First-principles data

Crystal; Symmetry; Functional; Transverse speed of sound in a polycrystal [km/s]; Elastic Debye temperature [K]
tetragonal GaAl2As2Sb; I-4m2; LDA; 2.876; 329.0
orthorhombic TaW2Mo; Imm2; GGA-PBEsol; 2.769; 365.5
monoclinic Ba3SrAu2O4Cl2; Cm; GGA-PBEsol; 1.590; 184.1
InGa3Al3P7; R3m; GGA-PBEsol; 3.609; 433.2